Calculations on CrTaS4 (P-6m2) (under 2 GPa pressure) with rSCAN yield a mean density of states in a window of roughly ±0.2 eV centred on EF of 0.403 states/eV per atom.